First-principles data

La<sub>2</sub>Os<sub>3</sub>B<sub>5</sub> [C2]; r2SCAN+rVV10; density: 10.57 g/cm³; cohesive energy: 6.87 eV/atom; states at Fermi level: 0.376 per eV per atom
Cd<sub>3</sub>Sb<sub>2</sub>I<sub>6</sub> [P-3m1]; r2SCAN+rVV10; density: 5.66 g/cm³; energy above competing phases: 20 meV/atom; cohesive energy: 2.23 eV/atom
ScFeGa<sub>5</sub> [P4/mmm]; r2SCAN meta-GGA; bulk modulus: 92 GPa
LaLuSb [I4/mmm]; r2SCAN meta-GGA; largest atomic moment: 0.30 μB; magnetisation: 0.00 T; size of the spin polarisation at Fermi level: 0.00 %; lead of parallel spins over the best other order: -6.8 meV per magnetic atom
Zr2GaC [P63/mmc]; r2SCAN meta-GGA; theoretical band gap: 0.0 eV
MgBe<sub>2</sub>N<sub>2</sub> [P-3m1]; r2SCAN, Reuss's bound at 300 K; Reuss bulk modulus at 300 K by r2SCAN: 187.0 GPa
LiIrGa2 [Fm-3m]; r2SCAN+rVV10; energy of formation: -0.5 eV per atom
Sc<sub>4</sub>Cu<sub>3</sub>Ag [Im-3m], neutral vacant Cu site (Va<sub>Cu</sub>); r2SCAN with the RPA's correction; energy of a vacancy of Cu with the RPA's correction: 1.40 eV